Relaxed structures from a DFT study of these cases:
- a regular Si-Si bond with added S near the interface of Si4O5N2 on Si(001)
- a regular Si-Si bond near the interface of Si4O5N2 on Si(001)

They can include metastable forms and reference structures, such as a clean host or a free molecule. Learned potentials proposed many of the starting structures, and made any amorphous part.

A periodic cell (H6N22O54SSi154, charge -2), relaxed in r2SCAN:
237
Lattice="11.5491 0 0 0 11.5491 0 -0.5436 -0.5228 28.8671" pbc="T T T"
O 10.884 7.295 0.149
O 3.151 11.097 0.118
O 0.361 11.356 0.293
Si 4.785 11.233 0.487
Si 10.271 11.436 0.52
Si 9.257 3.806 0.584
O 5.176 6.048 0.591
Si 4.577 7.553 0.623
Si 2.184 3.56 0.658
Si 5.128 3.326 0.761
Si 9.444 7.448 1.011
Si 2.278 7.586 1.033
Si 1.821 11.305 1.071
S 7.272 0.754 1.373
O 5.606 8.146 1.731
Si 9.556 1.784 1.84
Si 5.305 1.398 1.877
Si 5.482 5.244 2.035
Si 1.779 5.522 2.034
Si 9.525 9.589 1.973
Si 2.002 1.784 2.215
Si 9.354 5.507 2.23
Si 5.535 9.732 2.214
Si 1.795 9.42 2.399
Si 11.475 1.874 3.356
Si 11.391 5.563 3.438
Si 7.382 5.667 3.442
Si 7.584 9.724 3.381
Si 3.654 5.555 3.502
Si 11.319 9.458 3.53
Si 3.838 1.696 3.663
Si 3.71 9.557 3.708
Si 8.496 1.897 3.995
Si 7.512 7.679 4.723
Si 11.376 -0.07 4.768
Si 11.411 3.689 4.843
Si 11.349 7.502 4.827
Si 7.608 -0.052 4.888
Si 3.73 3.683 4.918
Si 7.512 3.806 4.862
Si 3.712 7.515 4.871
Si 3.676 11.417 5.063
Si 1.681 -0.114 6.238
Si 1.766 3.706 6.228
Si 9.46 3.726 6.175
Si 1.745 7.541 6.187
Si 9.418 7.536 6.171
Si 5.653 7.569 6.196
Si 9.511 11.424 6.219
Si 5.638 3.723 6.266
Si 5.678 11.425 6.252
Si 1.734 9.485 7.541
Si 1.737 1.792 7.598
Si 5.64 1.784 7.605
Si 9.473 1.801 7.554
Si 1.772 5.645 7.593
Si 9.484 5.646 7.593
Si 5.659 5.661 7.594
Si 5.64 9.486 7.58
Si 9.502 9.47 7.551
Si 3.688 1.77 8.92
Si 7.564 1.772 8.944
Si 3.711 5.665 8.946
Si -0.148 9.481 8.937
Si 3.667 9.502 8.886
Si 7.572 9.491 8.921
Si 11.377 1.796 8.955
Si 7.568 5.649 8.962
Si -0.149 5.673 8.971
Si 3.672 -0.152 10.285
Si -0.151 -0.144 10.312
Si 7.54 -0.149 10.317
Si -0.149 3.711 10.296
Si 3.694 3.692 10.264
Si 7.537 3.694 10.276
Si -0.12 7.605 10.317
Si 3.672 7.616 10.284
Si 7.55 7.592 10.294
Si 1.786 3.672 11.643
Si 5.611 3.699 11.627
Si 9.455 3.656 11.612
Si 9.487 7.621 11.634
Si 5.603 7.678 11.624
Si 1.78 -0.156 11.694
Si 5.58 -0.149 11.66
Si 9.473 -0.143 11.678
Si 1.778 7.581 11.701
Si 9.495 5.624 12.841
Si 5.55 5.706 12.851
Si 5.572 1.77 13.014
Si 1.776 5.595 12.98
Si 1.759 1.769 13.066
Si 9.454 1.773 13.053
Si 1.821 9.488 13.105
Si 5.624 9.542 13.122
Si 9.462 9.509 13.078
Si 7.53 5.781 14.041
Si -0.203 5.447 14.251
Si 3.711 5.68 14.32
Si -0.177 1.719 14.441
Si 7.488 1.735 14.378
Si 3.686 1.824 14.44
Si -0.143 9.436 14.405
Si 3.725 9.48 14.542
Si 7.566 9.64 14.515
Si 7.33 3.867 15.286
Si -0.121 7.375 15.524
Si 7.53 7.561 15.583
Si -0.188 -0.223 15.814
Si 3.739 -0.084 15.826
Si -0.26 3.621 15.835
Si 3.62 3.814 15.755
Si 3.736 7.487 15.874
Si 7.621 -0.002 16.056
Si 9.07 3.866 16.743
Si 5.627 4.453 16.805
Si 9.486 7.096 16.762
Si 5.778 6.806 16.936
Si 1.686 6.886 16.923
Si 1.744 0.19 17.026
H 1.725 1.687 17.058
Si 1.704 4.379 17.061
Si 5.581 -0.032 17.313
N 9.285 5.44 17.399
Si 9.673 -0.027 17.474
O 8.307 2.777 17.793
O 1.361 7.846 18.23
O 5.363 10.12 18.22
N 5.649 1.354 18.437
O 6.045 3.966 18.36
N 9.765 7.641 18.41
O 10.231 1.133 18.533
O 6.27 6.986 18.5
O 9.462 10.246 18.465
Si 6.903 2.609 18.613
O 1.975 3.719 18.553
Si 9.692 6.012 18.932
Si 1.835 -0.049 19.355
O 11.124 5.444 19.445
Si 9.371 8.941 19.414
N 3.552 -0.099 19.617
O 3.401 8.673 19.566
Si 4.418 9.944 19.553
Si 1.792 8.377 19.686
Si 4.533 1.326 19.792
Si 7.125 7.058 19.874
Si 10.855 1.33 20.035
N 1.032 1.491 19.957
Si 1.91 3.042 20.027
N 7.785 8.663 20.009
N 1.17 9.994 20.047
O 7.405 2.315 20.116
N 8.468 5.913 20.1
N 3.471 2.528 20.567
O 1.338 7.104 20.679
O 7.542 -0.307 20.809
Si 0.425 5.702 20.81
O 10.354 9.025 20.757
O 5.396 9.702 20.818
O 10.576 -0.006 20.891
O 10.142 2.503 20.908
H 6.13 6.824 20.92
O 1.307 4.296 20.971
Si 7.001 9.737 21.07
Si 7.037 1.181 21.239
Si -0.125 10.199 21.166
N 5.357 1.167 21.348
Si 8.988 5.635 21.708
N 10.717 5.862 22.005
H 2.898 0.509 22.07
Si 3.859 1.613 22.069
O 8.595 4.147 22.207
Si 9.238 2.67 22.272
O 7.988 1.641 22.461
O 8.082 6.696 22.524
O 7.301 9.263 22.601
O 0.511 10.392 22.648
O 5.625 7.397 23.313
Si 7.209 7.801 23.304
O 3.892 2.066 23.631
O 10.149 2.457 23.579
H 1.129 4.645 23.726
Si 10.912 6.153 23.697
O 10.748 7.735 24.044
O 3.19 8.031 24.246
Si 0.964 10.89 24.151
O 2.464 -0.056 24.338
H 7.069 4.354 24.32
N 0.804 5.436 24.267
O 9.603 5.518 24.431
O 0.005 0.545 24.627
Si 4.677 7.477 24.628
Si 3.551 1.03 24.891
N 7.809 7.732 24.901
Si 10.442 1.661 24.961
N 7.088 4.939 25.142
N 0.834 9.457 25.064
O 4.892 0.233 25.307
O 4.578 5.998 25.319
Si 8.355 6.073 25.312
Si 10.861 8.743 25.324
Si 2.151 8.455 25.447
O 9.754 9.908 25.426
O 9.158 0.906 25.59
N 5.343 8.587 25.752
Si 1.297 5.516 25.922
O 10.957 2.766 26.005
Si 7.016 8.812 26.013
N 7.234 10.531 25.995
O 3.03 1.919 26.134
Si 5.708 5.13 26.137
O 1.761 7.045 26.14
O 2.433 4.428 26.277
Si 8.855 11.001 26.253
O 2.915 9.346 26.525
Si 5.87 -0.104 26.588
N 5.071 3.669 26.747
O 10.86 7.892 26.691
N 8.846 6.152 26.93
Si 3.379 3.3 26.967
N -0.02 5.236 26.998
Si 4.389 9.069 27.087
O 6.41 1.304 27.169
Si -0.436 3.603 27.381
O 6.273 6.027 27.376
Si 10.435 6.498 27.421
O 7.405 8.365 27.528
N 4.984 10.52 27.756
O 9.199 10.999 27.832
Si 6.043 2.72 27.896
Si 7.598 6.785 27.944
O 4.291 7.847 28.125
O 0.659 2.799 28.238
O 9.842 3.641 28.336
O 7.409 3.384 28.448
H 1.21 7.292 28.54
N 3.139 3.108 28.669

A periodic cell (H6N22O54SSi154), relaxed in r2SCAN:
237
Lattice="11.5491 0 0 0 11.5491 0 -0.5436 -0.5228 28.8671" pbc="T T T"
O 3.091 11.003 0.12
O 10.895 7.299 0.15
O 0.33 11.295 0.281
Si 4.702 11.18 0.483
Si 10.254 11.451 0.541
Si 2.123 3.609 0.648
Si 9.278 3.849 0.558
O 5.207 6.044 0.612
Si 4.594 7.544 0.634
Si 5.006 3.361 0.732
Si 9.451 7.472 0.99
Si 2.288 7.582 1.03
Si 1.771 11.254 1.075
S 7.074 1.213 1.662
O 5.609 8.143 1.758
Si 4.956 1.436 1.851
Si 9.846 1.875 1.886
Si 5.474 5.225 2.049
Si 9.513 9.6 1.974
Si 1.771 5.538 2.051
Si 1.98 1.776 2.172
Si 9.375 5.534 2.21
Si 5.519 9.722 2.245
Si 1.781 9.393 2.419
Si 0.036 1.865 3.44
Si 7.4 5.615 3.42
Si 11.388 5.57 3.442
Si 7.588 9.676 3.398
Si 8.045 1.755 3.475
Si 3.651 5.565 3.505
Si 11.304 9.449 3.536
Si 3.711 1.694 3.73
Si 3.692 9.55 3.723
Si 7.495 7.625 4.714
Si 7.558 3.699 4.781
Si 11.344 7.499 4.836
Si 11.421 11.444 4.8
Si 3.736 3.705 4.931
Si 11.448 3.713 4.873
Si 3.706 7.51 4.881
Si 7.67 11.458 4.896
Si 3.688 11.391 5.093
Si 5.682 3.672 6.233
Si 9.481 3.701 6.192
Si 1.743 7.534 6.195
Si 9.406 7.525 6.158
Si 5.648 7.553 6.198
Si 1.791 3.701 6.268
Si 1.707 11.415 6.285
Si 5.71 11.422 6.251
Si 9.555 11.414 6.25
Si 1.751 1.78 7.622
Si 5.649 1.767 7.611
Si 9.487 1.787 7.593
Si 1.775 5.642 7.603
Si 5.67 5.627 7.569
Si 9.455 5.629 7.566
Si 1.734 9.46 7.563
Si 5.647 9.474 7.572
Si 9.489 9.454 7.551
Si 3.701 1.755 8.934
Si 3.725 5.639 8.937
Si -0.157 9.469 8.94
Si 3.676 9.491 8.889
Si 7.567 9.485 8.928
Si -0.154 1.779 8.975
Si 7.561 1.758 8.957
Si -0.164 5.637 8.951
Si 7.559 5.625 8.961
Si -0.153 -0.163 10.326
Si 3.677 -0.168 10.293
Si 7.542 -0.161 10.331
Si -0.153 3.696 10.309
Si 3.701 3.679 10.273
Si 7.538 3.68 10.288
Si -0.144 7.58 10.307
Si 3.686 7.598 10.275
Si 7.556 7.577 10.294
Si 9.454 3.644 11.625
Si 1.789 3.659 11.648
Si 5.613 3.685 11.639
Si 9.482 7.606 11.646
Si 5.607 7.661 11.624
Si 1.782 -0.169 11.698
Si 5.58 -0.159 11.67
Si 9.473 -0.153 11.692
Si 1.775 7.558 11.677
Si 9.493 5.611 12.851
Si 5.549 5.694 12.856
Si 5.572 1.758 13.023
Si 1.771 5.584 12.976
Si 1.758 1.756 13.069
Si 9.454 1.762 13.063
Si 1.818 9.466 13.091
Si 5.629 9.527 13.12
Si 9.46 9.498 13.084
Si 7.527 5.773 14.047
Si -0.204 5.436 14.255
Si 3.706 5.671 14.318
Si -0.176 1.711 14.447
Si 7.488 1.725 14.385
Si 3.683 1.815 14.444
Si -0.141 9.424 14.405
Si 3.724 9.464 14.534
Si 7.565 9.632 14.521
Si 7.327 3.858 15.288
Si -0.124 7.366 15.526
Si 7.527 7.553 15.586
Si -0.184 -0.234 15.814
Si 3.738 -0.097 15.823
Si -0.263 3.613 15.841
Si 3.614 3.808 15.756
Si 3.732 7.477 15.873
Si 7.621 -0.008 16.064
Si 9.064 3.858 16.748
Si 5.622 4.449 16.802
Si 9.483 7.088 16.766
Si 5.773 6.802 16.938
Si 1.682 6.88 16.926
Si 1.746 0.183 17.026
H 1.734 1.682 17.035
Si 1.7 4.376 17.067
Si 5.577 -0.035 17.319
N 9.279 5.432 17.398
Si 9.674 -0.035 17.475
O 8.298 2.767 17.787
O 1.359 7.847 18.223
O 5.355 10.116 18.215
N 5.642 1.352 18.435
O 6.038 3.964 18.352
N 9.759 7.636 18.406
O 10.232 1.126 18.527
O 6.26 6.987 18.497
O 9.46 10.238 18.457
Si 6.895 2.607 18.613
O 1.972 3.716 18.554
Si 9.682 6.008 18.935
Si 1.831 -0.048 19.358
O 11.114 5.44 19.444
Si 9.367 8.936 19.413
N 3.547 -0.099 19.615
O 3.398 8.671 19.561
Si 4.412 9.943 19.554
Si 1.789 8.378 19.681
Si 4.526 1.327 19.795
Si 7.114 7.063 19.874
Si 10.85 1.327 20.034
N 1.028 1.491 19.953
Si 1.904 3.044 20.032
N 7.779 8.665 20.005
N 1.165 9.994 20.038
O 7.394 2.323 20.117
N 8.454 5.917 20.099
N 3.466 2.53 20.571
O 1.332 7.106 20.671
O 7.538 -0.299 20.796
Si 0.418 5.707 20.807
O 10.352 9.022 20.753
O 5.393 9.706 20.816
O 10.576 -0.007 20.895
O 10.133 2.503 20.899
H 6.119 6.832 20.921
O 1.297 4.299 20.972
Si 6.999 9.746 21.062
Si 7.031 1.185 21.237
Si -0.126 10.195 21.161
N 5.351 1.166 21.349
Si 8.979 5.643 21.705
N 10.706 5.89 21.999
H 2.889 0.52 22.081
Si 3.858 1.618 22.072
O 8.595 4.156 22.208
Si 9.23 2.675 22.262
O 7.981 1.646 22.46
O 8.074 6.7 22.532
O 7.303 9.278 22.596
O 0.522 10.376 22.642
O 5.624 7.417 23.322
Si 7.209 7.819 23.298
O 3.904 2.066 23.64
O 10.141 2.463 23.571
H 1.153 4.732 23.694
Si 10.899 6.199 23.685
O 10.716 7.777 24.055
Si 0.968 10.89 24.138
O 2.465 -0.05 24.349
H 7.064 4.385 24.322
N 0.798 5.497 24.253
O 3.192 8.053 24.263
O 9.608 5.543 24.436
O -0.007 0.535 24.601
Si 4.68 7.499 24.633
Si 3.544 1.042 24.896
Si 10.454 1.668 24.941
N 7.811 7.758 24.901
N 0.837 9.474 25.08
N 7.093 4.957 25.154
O 4.583 6.026 25.339
Si 8.357 6.099 25.304
Si 10.861 8.77 25.343
O 4.879 0.255 25.361
Si 2.155 8.475 25.463
O 9.755 9.933 25.505
O 9.176 0.943 25.625
N 5.353 8.609 25.763
Si 1.289 5.55 25.901
O 11.023 2.771 25.966
Si 7.027 8.84 26.01
N 7.229 10.564 26.025
O 3.018 1.936 26.141
Si 5.714 5.152 26.143
O 2.423 4.449 26.217
O 1.771 7.066 26.168
Si 8.849 11.045 26.286
O 2.932 9.359 26.547
Si 5.862 -0.087 26.623
O 10.877 7.91 26.706
N 5.061 3.691 26.762
Si 3.355 3.337 26.93
N 8.848 6.184 26.926
N -0.021 5.247 26.992
Si 4.405 9.068 27.096
O 6.392 1.301 27.268
Si -0.468 3.618 27.334
O 6.276 6.035 27.398
Si 10.44 6.515 27.413
O 7.404 8.392 27.534
N 4.994 10.519 27.813
O 9.133 -0.466 27.89
Si 5.993 2.738 27.929
Si 7.601 6.81 27.933
O 9.729 3.642 28.187
O 4.307 7.858 28.153
O 0.533 2.808 28.306
H 1.219 7.298 28.541
N 3.051 3.205 28.631
O 7.331 3.379 28.58

A periodic cell (H6N22O54SSi154), relaxed in r2SCAN:
237
Lattice="11.5491 0 0 0 11.5491 0 -0.5436 -0.5228 28.8671" pbc="T T T"
O 10.941 7.347 0.096
O 0.556 11.091 0.085
O 3.305 10.781 0.172
Si 10.493 11.315 0.308
Si 9.377 3.895 0.415
Si 4.892 11.155 0.525
Si 2.232 3.616 0.565
O 5.28 6.068 0.625
Si 4.643 7.558 0.642
Si 5.134 3.376 0.711
Si 9.496 7.457 0.95
Si 2.329 7.564 1.038
Si 1.926 11.136 1.002
Si 9.925 1.789 1.374
S 7.774 1.436 1.772
Si 4.653 1.499 1.814
O 5.639 8.153 1.787
Si 9.577 9.601 1.929
Si 2.186 1.716 1.951
Si 1.805 5.499 2.026
Si 5.518 5.23 2.056
Si 9.388 5.496 2.174
Si 5.606 9.726 2.288
Si 1.817 9.366 2.446
Si 11.393 5.526 3.407
Si 7.433 5.606 3.434
Si 7.662 9.689 3.418
Si 3.664 5.561 3.497
Si 11.315 9.411 3.527
Si 10.576 1.781 3.677
Si 3.731 9.556 3.73
Si 3.588 1.723 3.803
Si 8.177 1.775 3.881
Si 7.513 7.623 4.722
Si 11.336 7.455 4.822
Si 11.272 11.371 4.842
Si 11.315 3.685 4.861
Si 7.507 3.767 4.92
Si 3.708 7.508 4.879
Si 3.671 3.732 4.963
Si 7.567 11.392 5.015
Si 3.614 11.385 5.109
Si 1.694 3.669 6.241
Si 1.726 7.521 6.184
Si 5.641 7.545 6.202
Si 9.405 7.512 6.179
Si 5.603 3.693 6.29
Si 9.434 3.765 6.296
Si 1.615 11.417 6.27
Si 5.609 11.395 6.314
Si 9.468 11.345 6.351
Si 1.703 1.769 7.623
Si 5.608 1.765 7.638
Si 9.451 1.782 7.617
Si 1.712 5.622 7.588
Si 5.619 5.641 7.607
Si 5.586 9.444 7.609
Si 9.441 9.403 7.625
Si 1.675 9.453 7.552
Si 9.422 5.666 7.65
Si 3.654 1.748 8.942
Si 3.661 5.634 8.942
Si 3.61 9.474 8.9
Si 7.526 1.754 8.976
Si 11.361 1.774 8.994
Si 7.505 5.634 9.003
Si 11.363 5.65 8.991
Si 7.508 9.459 8.967
Si 11.364 9.452 8.971
Si -0.179 -0.169 10.341
Si 3.64 -0.177 10.297
Si 7.509 -0.169 10.346
Si -0.178 3.693 10.324
Si 3.664 3.674 10.278
Si 7.506 3.675 10.306
Si -0.164 7.58 10.349
Si 3.624 7.587 10.29
Si 7.501 7.571 10.341
Si 9.427 3.641 11.635
Si 5.578 3.68 11.646
Si 5.548 7.656 11.643
Si 1.756 -0.174 11.711
Si 5.545 -0.164 11.675
Si 9.445 -0.159 11.7
Si 1.763 3.655 11.663
Si 1.744 7.554 11.717
Si 9.448 7.602 11.664
Si 9.468 5.607 12.862
Si 5.516 5.688 12.866
Si 5.547 1.754 13.027
Si 1.749 5.575 12.996
Si 1.739 1.753 13.078
Si 9.434 1.758 13.068
Si 1.801 9.468 13.109
Si 5.595 9.526 13.129
Si 9.436 9.495 13.094
Si 7.499 5.774 14.05
Si -0.226 5.429 14.262
Si 3.686 5.665 14.332
Si -0.193 1.707 14.45
Si 7.467 1.724 14.385
Si -0.161 9.422 14.408
Si 3.666 1.811 14.451
Si 7.54 9.63 14.522
Si 3.704 9.465 14.551
Si 7.31 3.857 15.289
Si -0.133 7.364 15.522
Si 7.511 7.554 15.59
Si -0.187 -0.238 15.812
Si 3.732 -0.096 15.831
Si -0.274 3.609 15.844
Si 3.603 3.802 15.762
Si 3.723 7.474 15.881
Si 7.616 -0.01 16.058
Si 9.057 3.862 16.739
Si 5.611 4.447 16.807
Si 9.476 7.094 16.758
Si 5.764 6.8 16.946
Si 1.672 6.883 16.924
Si 1.742 0.184 17.025
H 1.719 1.682 17.03
Si 1.692 4.376 17.062
Si 5.582 -0.036 17.313
N 9.276 5.438 17.385
Si 9.678 -0.035 17.465
O 8.299 2.768 17.778
O 1.359 7.865 18.211
O 5.367 10.114 18.209
N 5.653 1.352 18.426
O 6.036 3.964 18.355
N 9.775 7.638 18.397
O 10.246 1.133 18.503
O 1.982 3.709 18.541
O 6.262 6.98 18.502
O 9.47 10.241 18.452
Si 6.899 2.61 18.606
Si 9.702 6.007 18.918
Si 1.845 -0.048 19.354
O 11.142 5.437 19.406
Si 9.385 8.938 19.406
Si 4.426 9.941 19.548
N 3.561 -0.101 19.61
O 3.41 8.672 19.551
Si 1.801 8.383 19.671
Si 4.542 1.323 19.786
N 1.045 1.491 19.944
Si 7.134 7.057 19.869
Si 10.865 1.335 20.009
Si 1.926 3.039 20.018
N 7.795 8.662 19.99
N 1.179 9.997 20.036
O 7.404 2.335 20.109
N 8.479 5.912 20.085
N 3.49 2.534 20.556
O 1.356 7.1 20.649
O 10.367 9.033 20.748
O 7.554 -0.293 20.764
Si 0.447 5.699 20.77
O 5.412 9.703 20.807
O 10.581 0.004 20.87
O 10.143 2.52 20.857
H 6.151 6.823 20.925
O 1.327 4.298 20.953
Si 7.02 9.752 21.041
Si 7.051 1.187 21.222
Si -0.114 10.213 21.153
N 5.372 1.161 21.337
Si 9.014 5.642 21.688
N 10.743 5.868 21.961
H 2.901 0.551 22.077
Si 3.887 1.632 22.062
Si 9.255 2.681 22.23
O 8.615 4.161 22.202
O 8.013 1.645 22.439
O 8.13 6.716 22.513
O 7.35 9.3 22.573
O 0.541 10.435 22.628
O 5.681 7.441 23.297
Si 7.264 7.839 23.272
O 10.198 2.465 23.514
O 3.968 2.081 23.627
H 1.29 4.773 23.63
Si 10.98 6.189 23.635
O 10.829 7.774 23.966
Si 1.029 10.936 24.117
N 0.895 5.514 24.194
O 3.263 8.096 24.23
O 2.539 -0.037 24.327
H 7.141 4.401 24.265
O 9.69 5.561 24.408
O 0.093 0.602 24.61
Si 4.738 7.517 24.608
Si 3.609 1.059 24.885
Si 10.51 1.706 24.901
N 7.87 7.771 24.87
N 0.907 9.51 25.041
N 7.164 4.974 25.097
Si 10.93 8.786 25.234
O 9.809 9.947 25.235
O 4.645 6.031 25.29
Si 8.426 6.115 25.26
O 4.939 0.274 25.368
Si 2.234 8.532 25.431
O 9.234 0.948 25.558
Si 1.389 5.603 25.841
N 5.406 8.606 25.759
O 11.015 2.84 25.922
Si 7.079 8.837 25.985
N 7.295 10.559 25.955
O 3.068 1.963 26.114
Si 5.786 5.159 26.086
O 1.852 7.121 26.126
Si 8.934 11.004 26.114
O 2.509 4.49 26.177
O 3.011 9.409 26.521
Si 5.95 -0.089 26.602
O 10.893 7.972 26.628
N 5.146 3.685 26.691
Si 3.438 3.369 26.885
N 0.071 5.332 26.913
N 8.908 6.208 26.88
Si 4.467 9.08 27.1
O 6.491 1.29 27.259
Si -0.364 3.711 27.264
O 6.331 6.04 27.349
Si 10.499 6.568 27.354
O 7.459 8.398 27.509
O 9.342 10.865 27.677
N 5.114 10.517 27.814
Si 6.09 2.754 27.86
Si 7.656 6.811 27.889
O 0.66 2.873 28.186
O 9.884 3.869 28.171
O 4.367 7.87 28.159
O 7.463 3.425 28.388
N 3.182 3.257 28.587
H 1.266 7.309 28.551

A periodic cell (H6N22O54SSi154, charge +2), relaxed in r2SCAN:
237
Lattice="11.5491 0 0 0 11.5491 0 -0.5436 -0.5228 28.8671" pbc="T T T"
O 10.92 7.268 0.204
O 0.403 11.391 0.233
O 3.337 11.369 0.278
Si 9.259 3.813 0.47
Si 4.976 11.258 0.55
Si 10.305 11.427 0.456
S 6.633 2.453 0.582
Si 2.135 3.596 0.616
O 5.151 6.04 0.617
Si 4.577 7.579 0.6
Si 9.475 7.479 1.036
Si 2.269 7.633 0.958
Si 4.951 3.505 1.12
Si 1.857 11.381 1.054
Si 9.558 1.787 1.796
O 5.571 8.082 1.799
Si 1.731 5.584 1.972
Si 9.582 9.615 1.957
Si 5.674 1.315 2.199
Si 1.8 1.865 2.164
Si 5.387 5.471 2.202
Si 9.275 5.497 2.158
Si 5.583 9.68 2.235
Si 1.832 9.469 2.331
Si 7.705 1.661 3.428
Si 11.352 1.881 3.402
Si 11.332 5.574 3.37
Si 7.649 9.667 3.389
Si 3.711 1.967 3.494
Si 7.385 5.618 3.473
Si 3.523 5.728 3.548
Si 11.368 9.489 3.5
Si 3.715 9.665 3.667
Si 7.505 7.639 4.725
Si 11.396 -0.073 4.774
Si 7.499 3.657 4.779
Si 11.374 3.738 4.832
Si 11.341 7.52 4.779
Si 3.732 0.041 4.923
Si 3.694 3.825 4.917
Si 3.67 7.657 4.899
Si 7.659 11.427 4.915
Si 9.422 7.56 6.143
Si 5.678 -0.076 6.216
Si 9.557 -0.112 6.246
Si 1.743 -0.022 6.181
Si 1.734 3.741 6.226
Si 5.636 3.715 6.23
Si 9.435 3.723 6.176
Si 1.707 7.601 6.186
Si 5.633 7.601 6.184
Si 9.433 5.656 7.547
Si 5.611 9.524 7.55
Si 9.481 9.484 7.545
Si 1.735 9.555 7.503
Si 1.742 1.832 7.595
Si 5.629 1.804 7.599
Si 9.474 1.814 7.582
Si 1.752 5.684 7.57
Si 5.65 5.672 7.557
Si 3.685 1.783 8.923
Si 7.547 1.79 8.944
Si 3.7 5.664 8.917
Si 7.542 5.662 8.948
Si 11.37 5.663 8.929
Si -0.151 9.53 8.91
Si 3.652 9.524 8.871
Si 7.545 9.525 8.905
Si -0.162 1.808 8.958
Si -0.161 -0.127 10.321
Si 3.663 -0.141 10.284
Si 7.53 -0.131 10.321
Si -0.155 3.723 10.296
Si 3.693 3.705 10.262
Si 7.531 3.711 10.277
Si -0.141 7.619 10.271
Si 3.667 7.622 10.256
Si 7.537 7.614 10.276
Si 1.784 3.675 11.644
Si 5.606 3.705 11.631
Si 9.45 3.665 11.616
Si 9.478 7.636 11.615
Si 5.591 7.679 11.61
Si 1.775 -0.152 11.695
Si 5.57 -0.141 11.662
Si 9.463 -0.131 11.683
Si 1.765 7.574 11.665
Si 9.495 5.639 12.834
Si 5.543 5.712 12.851
Si 5.568 1.774 13.019
Si 1.767 5.601 12.972
Si 1.759 1.769 13.069
Si 9.451 1.78 13.059
Si 1.815 9.477 13.084
Si 5.621 9.539 13.111
Si 9.458 9.513 13.072
Si 7.527 5.783 14.039
Si -0.206 5.45 14.251
Si 3.703 5.678 14.319
Si -0.175 1.714 14.443
Si 7.485 1.731 14.383
Si -0.143 9.427 14.397
Si 3.685 1.816 14.45
Si 3.721 9.465 14.532
Si 7.563 9.63 14.511
Si 7.333 3.865 15.286
Si -0.117 7.374 15.533
Si 7.53 7.553 15.589
Si -0.178 -0.237 15.811
Si 3.743 -0.104 15.83
Si -0.259 3.616 15.833
Si 3.619 3.81 15.758
Si 3.734 7.479 15.88
Si 7.621 -0.017 16.058
Si 9.072 3.851 16.748
Si 5.631 4.439 16.812
Si 9.488 7.082 16.768
Si 5.778 6.794 16.941
Si 1.686 6.878 16.941
Si 1.752 0.163 17.036
H 1.737 1.662 17.063
Si 1.704 4.372 17.069
Si 5.585 -0.064 17.331
N 9.298 5.423 17.403
Si 9.677 -0.054 17.468
O 8.312 2.755 17.787
O 5.372 10.095 18.247
O 1.372 7.816 18.262
N 5.656 1.328 18.444
O 6.052 3.939 18.358
N 9.767 7.626 18.414
O 10.248 1.106 18.516
O 6.274 6.967 18.503
O 9.45 10.229 18.465
Si 6.912 2.582 18.616
O 1.966 3.71 18.56
Si 9.704 5.997 18.938
Si 1.849 -0.076 19.373
Si 9.372 8.924 19.417
O 11.125 5.432 19.477
N 3.564 -0.126 19.642
O 3.413 8.646 19.604
Si 4.432 9.915 19.587
Si 1.804 8.352 19.717
Si 4.542 1.304 19.798
Si 7.13 7.035 19.874
Si 10.87 1.305 20.017
N 1.046 1.468 19.957
Si 1.915 3.023 20.03
N 7.792 8.634 20.028
O 7.42 2.273 20.118
N 8.48 5.895 20.11
N 1.182 9.972 20.08
N 3.479 2.512 20.571
O 1.336 7.085 20.72
Si 0.437 5.676 20.834
O 10.351 9.007 20.765
O 7.554 -0.346 20.857
O 10.587 -0.018 20.896
O 10.149 2.484 20.88
H 6.145 6.795 20.931
O 5.411 9.67 20.859
O 1.32 4.273 20.992
Si 7.018 9.698 21.099
Si 7.044 1.149 21.249
Si -0.131 10.179 21.171
N 5.364 1.153 21.365
Si 8.998 5.575 21.7
H 2.899 0.505 22.1
Si 3.863 1.608 22.064
N 10.723 5.801 22.056
Si 9.253 2.626 22.239
O 8.598 4.098 22.215
O 8.001 1.609 22.474
O 8.065 6.571 22.581
O 7.355 9.189 22.634
O 0.461 10.356 22.689
O 5.598 7.421 23.298
Si 7.209 7.717 23.287
O 10.188 2.423 23.543
O 3.886 2.067 23.645
H 1.315 4.742 23.705
Si 10.91 6.04 23.748
O 10.727 7.611 24.158
Si 0.945 10.865 24.162
N 0.825 5.361 24.339
O 3.191 8.12 24.295
O 2.442 -0.074 24.361
O 9.591 5.378 24.507
H 6.912 4.218 24.561
Si 4.681 7.584 24.609
O 0.028 0.533 24.695
Si 3.538 1.008 24.865
Si 10.451 1.651 24.926
N 7.715 7.535 24.942
N 0.837 9.439 25.115
O 4.856 0.14 25.238
O 4.623 6.078 25.297
Si 8.387 5.949 25.409
Si 10.888 8.684 25.363
O 9.748 9.823 25.42
O 9.169 0.874 25.54
N 7.096 4.58 25.501
Si 2.175 8.494 25.529
N 5.359 8.641 25.776
N 7.276 10.501 25.917
O 10.849 2.783 26.008
Si 1.364 5.513 25.967
Si 7.045 8.782 25.992
O 3.134 1.888 26.18
O 1.846 7.044 26.191
Si 8.893 10.971 26.193
Si 5.601 5.275 26.265
Si 5.952 -0.053 26.417
O 2.519 4.45 26.421
O 6.608 1.469 26.574
O 2.943 9.394 26.625
Si 6.643 3.05 26.846
N 5.072 3.744 26.806
O 10.881 7.898 26.776
Si 3.417 3.238 27.048
N 0.015 5.244 27.014
N 8.867 6.109 27.014
Si 4.455 9.183 27.118
Si -0.381 3.602 27.348
O 6.263 6.128 27.458
Si 10.477 6.489 27.471
O 7.481 8.411 27.515
N 5.126 10.664 27.775
O 9.189 11.012 27.796
O 7.671 3.428 28.012
Si 7.641 6.854 27.988
O 0.841 2.819 28.054
O 4.413 7.981 28.202
O 10.076 3.6 28.517
H 1.206 7.378 28.474
N 3.207 3.013 28.782
